[DFT-LDA] ZrMoSe4 (space group C2/m) (remark: doubtful: it includes the strain energy of another functional's geometry): energy of formation = -0.82 eV/atom
[r2SCAN meta-GGA] AgAuSn8 (space group C222), -1% equibiaxial strain in (100): lattice constant a = 6.546 Å, lattice constant b = 12.03 Å, lattice constant c = 6.447 Å, density = 8.206 g/cm³, mean distance to the nearest neighbour = 2.891 Å, shortest distance from Au to its first shell of neighbours = 2.886 Å
[HSE06 hybrid DFT] VRu (space group Cmmm): energy of formation = -0.35 eV/atom
[HSE06 hybrid DFT] Hf3Pt3Ge2C (space group I-4m2), using the Ti3Pt3Ge2C cell parameters: theoretical band gap = 0.87 eV
[GGA-PBEsol] MgLaAg2Cu2 (space group P-3m1): volume = 19.2 Å³/atom
[r2SCAN meta-GGA] BaAlGaSe4 (space group Ama2), +3% [001] uniaxial strain, lateral dimensions fixed (remark: without LO-TO splitting): top optical phonon = 380 cm-1
[r2SCAN meta-GGA] ordered BaSrTiTe1.5Se2.5 (space group P1) (remark: doubtful): hole mass (harmonic mean over directions) = 1.018 m_e
[HSE06+D3(BJ)] ScInSb2Se6 (space group Pm): energy of formation = -0.79 eV/atom
[HSEsol] cubic ReO3 (space group Pm-3m), at 6 GPa: density of states within about 0.2 eV of the Fermi level = 0.172 states/eV per atom, mean Fermi velocity = 10.90 10⁵ m/s
[r²SCAN+rVV10] TaZrN2 (space group Pmc21): theoretical band gap = 0.00 eV
[PET-OMat-S (machine-learned potential)] cubic AlSb, (110) plane strained biaxially by +2.4%, remaining dimensions unchanged: energy relative to the unstrained cell = 12.36 meV/atom, mean in-plane stress, positive in tension = 2.572 GPa
[r2SCAN meta-GGA] ordered Sr1.5Ca0.5PbSnO6 (space group P1): hole mass (harmonic mean over directions) = 2.700 m_e, highest zone-centre vibration of the computed cell = 669.7 cm⁻¹, energy of mixing from Sr2PbSnO6 and Ca2PbSnO6 in the P21/c structure = 6.440 meV/atom